DFT results

zinc-blende GaP [F-43m], P on Ga's site, charge 0, C3v symmetry; RPBE at r2SCAN's lattice; average P–P bond length over 3 bonds to the defect P in a 64-site supercell with one k-point 2.232 Å